DFT results

When the (110) surface of GdCu4In [F-43m] (ending in half a plane of Cu over GdCu2In) is calculated with r2SCAN, the surface energy γ is 1.5 J/m².
We ran r2SCAN on a (102)-oriented FeCo3 surface [P4/mmm] (FeCo3-terminated, with FeCo3 beneath) and found that its surface energy γ is 2.5 J/m².
When a (101)-oriented RuZn3 surface [I4/mmm] (terminated by half a plane of Zn, with Zn, Zn and Ru beneath) is calculated with r2SCAN, the surface energy γ is 1.7 J/m².
We ran r2SCAN on a (100)-oriented L10 PtZn surface (terminated by half a plane of Pt, with Zn beneath) and found that its surface energy γ is 1.8 J/m².
When the (001) surface of Ag2GeO3 [P212121] (ending in Ag over O) is calculated with r2SCAN, the surface energy γ is 0.8 J/m².
When a (001)-oriented TbBi2O4Br surface [P4/mmm] (terminated by half a plane of Br, with Bi beneath) is calculated with r2SCAN, the surface energy γ is 0.4 J/m².
We ran r2SCAN on the (010) surface of Ba4InIrO8 [Cmmm] (ending in O over Ba2O) and found that its surface energy γ is 0.5 J/m².
When a (001)-oriented orthorhombic GdScO3 surface (terminated by 2 O, with O beneath) is calculated with r2SCAN, the surface energy γ is 1.5 J/m².
When a (0001)-oriented Ti6ON2 surface [P-31m] (terminated by 3 Ti, with ON2 beneath) is calculated with r2SCAN, the surface energy γ is 2.8 J/m².
When the (010) surface of ZrF4 [P21/c] (ending in 2 F over ZrF) is calculated with r2SCAN, the surface energy γ is 0.6 J/m².
We ran r2SCAN on the (001) surface of UFeSi [Pnma] (ending in U over Si) and found that its surface energy γ is 2.0 J/m².
When a (010)-oriented SrCaLaBiO6 surface [Pc] (O-terminated, with O and LaO beneath) is calculated with r2SCAN, the surface energy γ is 1.1 J/m².
When the (0001) surface of Co3GaGe2 [P6/mmm] (ending in half a plane of Ge over Co3Ga) is calculated with r2SCAN, the surface energy γ is 1.6 J/m².
When a (100)-oriented Na3CoO3 surface [P-1] (Na-terminated, with Na and 2 O beneath) is calculated with r2SCAN+U, the surface energy γ is 0.6 J/m².
When a (-221)-oriented Mg4TiN4 surface [P-1] (terminated by MgN (out of Mg4TiN4), with Mg3TiN3 (out of Mg4TiN4) and Mg4TiN4 beneath) is calculated with r2SCAN, the surface energy γ is 2.1 J/m².
We ran r2SCAN on a (001)-oriented FeIr2 surface [Cmcm] (FeIr2-terminated, with FeIr2 beneath) and found that its surface energy γ is 2.1 J/m².
We ran r2SCAN on the (101) surface of BaAl4 [I4/mmm] (ending in half a plane of Ba over Al) and found that its surface energy γ is 0.9 J/m².
We ran r2SCAN on a (001)-oriented Hf3N4 surface [C2/m] (N-terminated, with Hf beneath) and found that its surface energy γ is 1.5 J/m².
We ran r2SCAN on a (001)-oriented Gd3BiO7 surface [P-1] (terminated by half a plane of Bi, with 2 O beneath) and found that its surface energy γ is 1.2 J/m².
We ran r2SCAN+rVV10 on a (20-1)-oriented CrTa2Se6 surface [C2/m] (terminated by 3 Se, with CrTa2 beneath) and found that its surface energy γ is 0.2 J/m².
In experiments on Tl (phase not stated), the mean surface energy is 0.562 J/m² (545 K, in vacuum or argon). When a (110)-oriented bcc Tl surface (Tl-terminated, with Tl beneath) is calculated with r2SCAN, the surface energy γ is 0.3 J/m².
When the (100) surface of CaCuCrS3 [P21/m] (ending in Cu over S) is calculated with r2SCAN, the surface energy γ is 0.6 J/m².
When the (110) surface of L12 Pt3In [Pm-3m] (ending in half a plane of Pt over PtIn) is calculated with r2SCAN, the surface energy γ is 1.6 J/m².
We ran r2SCAN on a (001)-oriented MgCuAs surface [P4/nmm] (Mg-terminated, with As beneath) and found that its surface energy γ is 0.7 J/m².
When a (101)-oriented Zr2PdH2 surface [I4/mmm] (terminated by half a plane of Pd, with H beneath) is calculated with r2SCAN, the surface energy γ is 1.7 J/m².
We ran r2SCAN on a (100)-oriented LaPdAl2 surface [Cmcm] (LaPdAl2-terminated, with LaPdAl2 beneath) and found that its surface energy γ is 1.4 J/m².
When the (11-20) surface of CdS [P63mc] (ending in CdS over CdS) is calculated with r2SCAN+rVV10, the surface energy γ is 0.6 J/m².
When a (101)-oriented Y2NbRu2 surface [Immm] (terminated by half a plane of Nb, with Y beneath) is calculated with r2SCAN, the surface energy γ is 1.8 J/m².
When a (101)-oriented Sc4AsTe4 surface [C2/m] (terminated by ScTe2 (out of Sc4AsTe4), with Sc3AsTe2 (out of Sc4AsTe4) and Sc4AsTe4 beneath) is calculated with r2SCAN+rVV10, the surface energy γ is 0.7 J/m².
We ran r2SCAN on a (001)-oriented GdMoO4Cl surface [C2/m] (Cl-terminated, with Gd, 2 O, O and Mo beneath) and found that its surface energy γ is 0.5 J/m².
When a (10-12)-oriented NdCuSi surface [P6_3/mmc] (CuSi-terminated, with 2 Nd beneath) is calculated with r2SCAN, the surface energy γ is 1.2 J/m².
We ran r2SCAN on a (11-20)-oriented HgMo6S8 surface [R-3] (S-terminated, with MoS beneath) and found that its surface energy γ is 0.6 J/m².